LAK on r2SCAN geometries run on amorphous In-Ga-Zn oxide (In:Ga:Zn = 2:1:3), O atom (neighbours Ga at 1.84 Å (which has 3 O), Zn at 2.00 Å (4 O), In at 2.40 Å (5 O), In at 2.46 Å (6 O); 2.54 Å from the defect) at an O vacancy (charge +1; the missing O was bonded to 1 Ga and 3 Zn; nearest metals Ga at 1.8 Å, Zn at 1.9 Å, Zn at 2.4 Å, Zn at 2.4 Å and Zn at 3.3 Å) (remark: not checked against measurements; a learned potential made the glass; it may ionize in a larger cell; this form is never the stable one in HSE06) finished: contact hyperfine parameter for O-17 = -39.0 MHz, principal ¹⁷O hyperfine coupling constant of smallest magnitude = -28.8 MHz, oxygen-17 principal hyperfine parameter A of intermediate magnitude = -28.9 MHz, largest-magnitude principal value of the ¹⁷O hyperfine tensor = -59.3 MHz
r²SCAN run on amorphous indium-gallium oxide (3:1 In:Ga), O atom (neighbours In at 2.01 Å (which has 4 O), In at 2.13 Å (6 O), In at 2.23 Å (6 O); 2.6 Å from the defect) at an O vacancy (charge +1; the missing O was bonded to 4 In; nearest metals In at 2.2 Å, In at 2.3 Å, In at 2.3 Å, In at 2.4 Å and In at 3.6 Å) (remark: not checked against measurements; a learned potential made the glass; it may ionize in a larger cell; this form is never the stable one in HSE06) finished: contact hyperfine parameter for O-17 = -40.6 MHz, principal ¹⁷O hyperfine coupling constant of smallest magnitude = -33.2 MHz, oxygen-17 principal hyperfine parameter A of intermediate magnitude = -33.9 MHz, largest-magnitude principal value of the ¹⁷O hyperfine tensor = -54.8 MHz
LAK on r2SCAN geometries run on amorphous Ga2O3, O atom (neighbours Ga at 1.81 Å (which has 4 O), Ga at 1.87 Å (5 O), Ga at 2.01 Å (5 O); 2.74 Å from the defect) at an O vacancy holding one H (charge 0; as H on metal; the missing O was bonded to 2 Ga; nearest metals Ga at 1.2 Å, Ga at 2.2 Å, Ga at 3.2 Å, Ga at 3.5 Å and Ga at 3.5 Å) (remark: not checked against measurements; a learned potential made the glass; this form is never the stable one in HSE06) finished: contact hyperfine parameter for O-17 = -34.0 MHz, principal ¹⁷O hyperfine coupling constant of smallest magnitude = -27.3 MHz, oxygen-17 principal hyperfine parameter A of intermediate magnitude = -27.8 MHz, largest-magnitude principal value of the ¹⁷O hyperfine tensor = -47.0 MHz
HSE06 on r2SCAN geometries run on amorphous In-Ga-Zn-O (In:Ga:Zn = 1:3:6), O atom (neighbours Zn at 1.90 Å (which has 4 O), Zn at 1.92 Å (4 O), Zn at 1.92 Å (3 O), Zn at 2.08 Å (3 O); 2.48 Å from the defect) with the most spin in its sphere at an O vacancy holding two H (charge +1; as two H on metals; the missing O was bonded to 4 Zn; nearest metals Zn at 1.8 Å, Zn at 2.1 Å, Zn at 2.5 Å, Zn at 2.8 Å and Ga at 3.4 Å) (remark: a learned potential made the glass; the structure isn't a minimum in HSE06; this form is never the stable one in HSE06) finished: contact hyperfine parameter for O-17 = -8.0 MHz, principal ¹⁷O hyperfine coupling constant of smallest magnitude = 40.0 MHz, oxygen-17 principal hyperfine parameter A of intermediate magnitude = 40.0 MHz, largest-magnitude principal value of the ¹⁷O hyperfine tensor = -105 MHz
r²SCAN run on amorphous InGaZnO4, O atom (neighbours Zn at 1.96 Å (which has 4 O), In at 2.15 Å (5 O), In at 2.16 Å (5 O), Zn at 2.36 Å (6 O); H at 2.26 Å; 2.26 Å from the defect) at interstitial H (charge 0; as H on metal; nearest metals Zn at 1.7 Å, Zn at 1.8 Å, In at 2.4 Å, Zn at 2.5 Å and In at 3.2 Å) (remark: a learned potential made the glass; this form is never the stable one in HSE06) finished: contact hyperfine parameter for O-17 = -40.0 MHz, principal ¹⁷O hyperfine coupling constant of smallest magnitude = -10.0 MHz, oxygen-17 principal hyperfine parameter A of intermediate magnitude = -10.0 MHz, largest-magnitude principal value of the ¹⁷O hyperfine tensor = -100 MHz
r²SCAN run on amorphous In-Ga-Zn-O (In:Ga:Zn = 4:1:1), O atom (neighbours Ga at 1.84 Å (which has 4 O), Ga at 1.97 Å (4 O), In at 2.15 Å (5 O), Zn at 2.43 Å (4 O); 2.61 Å from the defect) at interstitial H (charge 0; as H on metal; nearest metals Zn at 1.8 Å, Zn at 2.3 Å, Zn at 2.3 Å, Ga at 2.3 Å and Ga at 2.5 Å) (remark: a learned potential made the glass; the structure isn't a minimum in HSE06; this form is never the stable one in HSE06) finished: contact hyperfine parameter for O-17 = -21.4 MHz, principal ¹⁷O hyperfine coupling constant of smallest magnitude = -11.3 MHz, oxygen-17 principal hyperfine parameter A of intermediate magnitude = -11.5 MHz, largest-magnitude principal value of the ¹⁷O hyperfine tensor = -41.2 MHz
LAK on r2SCAN geometries run on amorphous gallium-zinc oxide (1:2 Ga:Zn), O atom (neighbours Ga at 1.82 Å (which has 3 O), Zn at 1.96 Å (5 O), Zn at 2.04 Å (4 O); 3.03 Å from the defect) at an O vacancy (charge +1; the missing O was bonded to 1 Ga and 2 Zn; nearest metals Zn at 1.4 Å, Ga at 1.8 Å, Zn at 3.0 Å, Zn at 3.3 Å and Ga at 3.4 Å) (remark: not checked against measurements; a learned potential made the glass; this form is never the stable one in HSE06) finished: contact hyperfine parameter for O-17 = -38.0 MHz, principal ¹⁷O hyperfine coupling constant of smallest magnitude = -26.7 MHz, oxygen-17 principal hyperfine parameter A of intermediate magnitude = -27.4 MHz, largest-magnitude principal value of the ¹⁷O hyperfine tensor = -59.9 MHz
LAK on r2SCAN geometries run on amorphous In-Ga-Zn oxide (In:Ga:Zn = 1:1:2), O atom (neighbours Ga at 1.85 Å (which has 4 O), Ga at 1.86 Å (5 O), Zn at 2.05 Å (4 O); H at 2.14 Å; 2.14 Å from the defect) at interstitial H (charge 0; as H on metal; nearest metals Zn at 1.8 Å, Ga at 2.7 Å, Zn at 2.9 Å, In at 2.9 Å and In at 3.2 Å) (remark: a learned potential made the glass; the structure isn't a minimum in HSE06; this form is never the stable one in HSE06) finished: contact hyperfine parameter for O-17 = -53.8 MHz, principal ¹⁷O hyperfine coupling constant of smallest magnitude = -39.2 MHz, oxygen-17 principal hyperfine parameter A of intermediate magnitude = -39.2 MHz, largest-magnitude principal value of the ¹⁷O hyperfine tensor = -82.9 MHz
HSE06 on r2SCAN geometries run on amorphous indium-zinc oxide (1:3 In:Zn), O atom (neighbours Zn at 1.93 Å (which has 4 O), Zn at 1.96 Å (3 O), Zn at 1.98 Å (4 O), In at 2.18 Å (5 O); 2.78 Å from the defect) at interstitial H (charge 0; as H on metal; nearest metals Zn at 1.6 Å, Zn at 1.7 Å, Zn at 2.8 Å, In at 2.9 Å and Zn at 3.4 Å) (remark: a learned potential made the glass; the structure isn't a minimum in HSE06; this form is never the stable one in HSE06) finished: contact hyperfine parameter for O-17 = -18.3 MHz, principal ¹⁷O hyperfine coupling constant of smallest magnitude = 2.3 MHz, oxygen-17 principal hyperfine parameter A of intermediate magnitude = 2.7 MHz, largest-magnitude principal value of the ¹⁷O hyperfine tensor = -59.9 MHz
r²SCAN run on amorphous In-Ga-Zn-O (In:Ga:Zn = 1:2:1), O atom (neighbours Ga at 1.85 Å (which has 3 O), In at 2.16 Å (4 O), In at 2.22 Å (5 O); 3.43 Å from the defect) at an O vacancy (charge +1; the missing O was bonded to 2 Ga and 1 Zn; nearest metals Zn at 1.8 Å, Ga at 1.8 Å, Ga at 2.9 Å, Ga at 3.2 Å and Ga at 3.2 Å) (remark: not checked against measurements; a learned potential made the glass; this form is never the stable one in HSE06) finished: contact hyperfine parameter for O-17 = -32.9 MHz, principal ¹⁷O hyperfine coupling constant of smallest magnitude = -21.6 MHz, oxygen-17 principal hyperfine parameter A of intermediate magnitude = -21.8 MHz, largest-magnitude principal value of the ¹⁷O hyperfine tensor = -55.2 MHz
LAK on r2SCAN geometries run on amorphous Ga-Zn oxide (Ga:Zn = 1:5), O atom (neighbours Zn at 1.89 Å (which has 4 O), Zn at 1.89 Å (3 O), Zn at 1.91 Å (4 O); 3.76 Å from the defect) at an O vacancy (charge +1; the missing O was bonded to 4 Zn; nearest metals Zn at 1.6 Å, Zn at 2.1 Å, Zn at 2.7 Å, Zn at 2.7 Å and Ga at 3.2 Å) (remark: not checked against measurements; a learned potential made the glass; this form is never the stable one in HSE06) finished: contact hyperfine parameter for O-17 = -27.2 MHz, principal ¹⁷O hyperfine coupling constant of smallest magnitude = -19.9 MHz, oxygen-17 principal hyperfine parameter A of intermediate magnitude = -20.2 MHz, largest-magnitude principal value of the ¹⁷O hyperfine tensor = -41.5 MHz
LAK on r2SCAN geometries run on amorphous In-Ga-Zn oxide (In:Ga:Zn = 1:4:1), O atom (neighbours Ga at 1.81 Å (which has 3 O), Ga at 1.88 Å (4 O), In at 2.19 Å (5 O); 2.78 Å from the defect) at an O vacancy (charge +1; the missing O was bonded to 3 Ga; nearest metals Ga at 1.7 Å, Ga at 2.1 Å, Ga at 2.4 Å, Ga at 3.4 Å and In at 3.6 Å) (remark: not checked against measurements; a learned potential made the glass; this form is never the stable one in HSE06) finished: contact hyperfine parameter for O-17 = -46.8 MHz, principal ¹⁷O hyperfine coupling constant of smallest magnitude = -33.2 MHz, oxygen-17 principal hyperfine parameter A of intermediate magnitude = -33.8 MHz, largest-magnitude principal value of the ¹⁷O hyperfine tensor = -73.3 MHz
r²SCAN run on amorphous Ga-Zn oxide (Ga:Zn = 5:1), O atom (neighbours Ga at 1.84 Å (which has 4 O), Ga at 1.89 Å (5 O), Ga at 2.03 Å (5 O); H at 1.88 Å; 1.88 Å from the defect) at interstitial H (charge 0; as H on metal; nearest metals Ga at 2.0 Å, Ga at 2.4 Å, Ga at 2.9 Å, Ga at 3.0 Å and Ga at 3.0 Å) (remark: a learned potential made the glass; this form is never the stable one in HSE06) finished: contact hyperfine parameter for O-17 = -81.0 MHz, principal ¹⁷O hyperfine coupling constant of smallest magnitude = -57.0 MHz, oxygen-17 principal hyperfine parameter A of intermediate magnitude = -58.0 MHz, largest-magnitude principal value of the ¹⁷O hyperfine tensor = -128 MHz
HSE06 on r2SCAN geometries run on amorphous In-Ga-Zn-O (In:Ga:Zn = 4:2:3), O atom (neighbours Zn at 1.89 Å (which has 4 O), Zn at 2.00 Å (4 O), In at 2.11 Å (4 O), In at 2.35 Å (6 O); 3.77 Å from the defect) at an O vacancy holding one H (charge 0; as H on metal; the missing O was bonded to 2 In and 1 Zn; nearest metals In at 1.8 Å, Zn at 2.0 Å, In at 2.2 Å, In at 3.5 Å and Ga at 3.5 Å) (remark: not checked against measurements; a learned potential made the glass; it may ionize in a larger cell; this form is never the stable one in HSE06) finished: contact hyperfine parameter for O-17 = -61.8 MHz, principal ¹⁷O hyperfine coupling constant of smallest magnitude = -49.8 MHz, oxygen-17 principal hyperfine parameter A of intermediate magnitude = -50.1 MHz, largest-magnitude principal value of the ¹⁷O hyperfine tensor = -85.6 MHz
r²SCAN run on amorphous gallium-zinc oxide (1:1 Ga:Zn), O atom (neighbours Ga at 1.87 Å (which has 3 O), Ga at 1.90 Å (5 O), Zn at 1.99 Å (5 O), Zn at 2.44 Å (4 O); 2.66 Å from the defect) at an O vacancy (charge +1; the missing O was bonded to 1 Ga and 2 Zn; nearest metals Ga at 1.5 Å, Zn at 2.1 Å, Zn at 2.2 Å, Ga at 2.9 Å and Ga at 3.2 Å) (remark: not checked against measurements; a learned potential made the glass; this form is never the stable one in HSE06) finished: contact hyperfine parameter for O-17 = -79.0 MHz, principal ¹⁷O hyperfine coupling constant of smallest magnitude = -61.0 MHz, oxygen-17 principal hyperfine parameter A of intermediate magnitude = -62.0 MHz, largest-magnitude principal value of the ¹⁷O hyperfine tensor = -115 MHz
HSE06 on r2SCAN geometries run on amorphous In-Ga-Zn-O (In:Ga:Zn = 3:1:2), O atom (neighbours Ga at 1.80 Å (which has 4 O), Zn at 1.89 Å (3 O), Zn at 2.05 Å (4 O); 2.66 Å from the defect) at an O vacancy holding two H (charge +1; as two H on metals; the missing O was bonded to 2 In, 1 Ga and 1 Zn; nearest metals In at 2.1 Å, In at 2.1 Å, Ga at 2.3 Å, Zn at 2.8 Å and Ga at 3.3 Å) (remark: a learned potential made the glass; this form is never the stable one in HSE06) finished: contact hyperfine parameter for O-17 = -15.3 MHz, principal ¹⁷O hyperfine coupling constant of smallest magnitude = 2.0 MHz, oxygen-17 principal hyperfine parameter A of intermediate magnitude = 2.2 MHz, largest-magnitude principal value of the ¹⁷O hyperfine tensor = -50.0 MHz
LAK on r2SCAN geometries run on amorphous In-Ga-Zn-O (In:Ga:Zn = 2:3:1), O atom (neighbours Ga at 1.96 Å (which has 4 O), Ga at 2.00 Å (5 O), Zn at 2.01 Å (4 O), In at 2.31 Å (6 O); 2.58 Å from the defect) at interstitial H (charge 0; as H on metal; nearest metals Zn at 1.9 Å, Zn at 1.9 Å, In at 2.8 Å, In at 3.0 Å and Ga at 3.2 Å) (remark: a learned potential made the glass; this form is never the stable one in HSE06) finished: contact hyperfine parameter for O-17 = -32.2 MHz, principal ¹⁷O hyperfine coupling constant of smallest magnitude = -18.0 MHz, oxygen-17 principal hyperfine parameter A of intermediate magnitude = -18.5 MHz, largest-magnitude principal value of the ¹⁷O hyperfine tensor = -60.0 MHz
r²SCAN run on amorphous indium-gallium oxide (1:2 In:Ga), O atom (neighbours Ga at 1.84 Å (which has 4 O), Ga at 1.85 Å (4 O), In at 2.20 Å (4 O); 3.03 Å from the defect) at an O vacancy (charge +1; the missing O was bonded to 1 In and 2 Ga; nearest metals Ga at 1.7 Å, In at 2.1 Å, Ga at 2.5 Å, In at 3.1 Å and Ga at 3.6 Å) (remark: not checked against measurements; a learned potential made the glass; this form is never the stable one in HSE06) finished: contact hyperfine parameter for O-17 = -79.0 MHz, principal ¹⁷O hyperfine coupling constant of smallest magnitude = -65.0 MHz, oxygen-17 principal hyperfine parameter A of intermediate magnitude = -66.0 MHz, largest-magnitude principal value of the ¹⁷O hyperfine tensor = -105 MHz
r²SCAN run on amorphous In-Ga-Zn-O (In:Ga:Zn = 5:1:3), O atom (neighbours Ga at 1.83 Å (which has 3 O), Zn at 1.95 Å (4 O), In at 2.16 Å (6 O); 2.6 Å from the defect) at an O vacancy (charge +1; the missing O was bonded to 1 In, 1 Ga and 1 Zn; nearest metals Ga at 1.6 Å, Zn at 1.7 Å, In at 2.3 Å, Zn at 3.4 Å and In at 3.5 Å) (remark: not checked against measurements; a learned potential made the glass; it may ionize in a larger cell; this form is never the stable one in HSE06) finished: contact hyperfine parameter for O-17 = -46.4 MHz, principal ¹⁷O hyperfine coupling constant of smallest magnitude = -35.7 MHz, oxygen-17 principal hyperfine parameter A of intermediate magnitude = -35.9 MHz, largest-magnitude principal value of the ¹⁷O hyperfine tensor = -67.5 MHz
LAK on r2SCAN geometries run on amorphous In-Ga-Zn-O (In:Ga:Zn = 3:1:1), O atom (neighbours Ga at 2.11 Å (which has 5 O), In at 2.16 Å (6 O), In at 2.17 Å (6 O), In at 2.28 Å (4 O); 3.07 Å from the defect) at an O vacancy (charge +1; the missing O was bonded to 4 In; nearest metals In at 2.1 Å, In at 2.2 Å, In at 2.6 Å, In at 2.6 Å and In at 3.7 Å) (remark: not checked against measurements; a learned potential made the glass; the structure isn't a minimum in HSE06; it may ionize in a larger cell; this form is never the stable one in HSE06) finished: contact hyperfine parameter for O-17 = -61.8 MHz, principal ¹⁷O hyperfine coupling constant of smallest magnitude = -53.1 MHz, oxygen-17 principal hyperfine parameter A of intermediate magnitude = -53.4 MHz, largest-magnitude principal value of the ¹⁷O hyperfine tensor = -79.0 MHz
HSE06 on r2SCAN geometries run on amorphous indium-gallium oxide (1:5 In:Ga), O atom (neighbours Ga at 1.88 Å (which has 4 O), Ga at 1.92 Å (4 O), Ga at 1.96 Å (4 O); 1.71 Å from the defect) at an O vacancy (charge +1; the missing O was bonded to 3 Ga; nearest metals Ga at 1.8 Å, Ga at 1.8 Å, Ga at 2.1 Å, Ga at 3.6 Å and Ga at 3.7 Å) (remark: not checked against measurements; a learned potential made the glass; this form is never the stable one in HSE06) finished: contact hyperfine parameter for O-17 = -96.0 MHz, principal ¹⁷O hyperfine coupling constant of smallest magnitude = -87.0 MHz, oxygen-17 principal hyperfine parameter A of intermediate magnitude = -88.0 MHz, largest-magnitude principal value of the ¹⁷O hyperfine tensor = -113 MHz
r²SCAN run on amorphous indium-gallium oxide (1:1 In:Ga), O atom (neighbours Ga at 1.87 Å (which has 4 O), Ga at 1.92 Å (4 O), In at 2.32 Å (6 O); 1.72 Å from the defect) at an O vacancy (charge +1; the missing O was bonded to 3 Ga; nearest metals Ga at 1.8 Å, Ga at 2.0 Å, Ga at 2.5 Å, In at 3.4 Å and Ga at 3.9 Å) (remark: not checked against measurements; a learned potential made the glass; it may ionize in a larger cell; this form is never the stable one in HSE06) finished: contact hyperfine parameter for O-17 = -95.0 MHz, principal ¹⁷O hyperfine coupling constant of smallest magnitude = -87.0 MHz, oxygen-17 principal hyperfine parameter A of intermediate magnitude = -88.0 MHz, largest-magnitude principal value of the ¹⁷O hyperfine tensor = -112 MHz
r²SCAN run on amorphous In-Ga-Zn-O (In:Ga:Zn = 1:3:2), O atom (neighbours Zn at 1.83 Å (which has 3 O), Ga at 1.85 Å (4 O), In at 2.30 Å (5 O); 2.68 Å from the defect) at an O vacancy (charge +1; the missing O was bonded to 2 In and 2 Zn; nearest metals In at 1.9 Å, In at 2.3 Å, Zn at 2.3 Å, Zn at 2.4 Å and Zn at 3.4 Å) (remark: not checked against measurements; a learned potential made the glass; this form is never the stable one in HSE06) finished: contact hyperfine parameter for O-17 = -119 MHz, principal ¹⁷O hyperfine coupling constant of smallest magnitude = -112 MHz, oxygen-17 principal hyperfine parameter A of intermediate magnitude = -113 MHz, largest-magnitude principal value of the ¹⁷O hyperfine tensor = -132 MHz
r²SCAN run on amorphous In-Ga-Zn oxide (In:Ga:Zn = 1:1:4), O atom (neighbours Ga at 1.82 Å (which has 3 O), In at 2.07 Å (5 O), Zn at 2.11 Å (4 O); 4.0 Å from the defect) at an O vacancy holding one H (charge 0; as H on metal; the missing O was bonded to 2 Ga and 2 Zn; nearest metals Zn at 1.4 Å, Ga at 1.9 Å, Ga at 2.3 Å, Zn at 2.6 Å and Zn at 3.0 Å) (remark: not checked against measurements; a learned potential made the glass; this form is never the stable one in HSE06) finished: contact hyperfine parameter for O-17 = -42.5 MHz, principal ¹⁷O hyperfine coupling constant of smallest magnitude = -19.3 MHz, oxygen-17 principal hyperfine parameter A of intermediate magnitude = -19.9 MHz, largest-magnitude principal value of the ¹⁷O hyperfine tensor = -88.3 MHz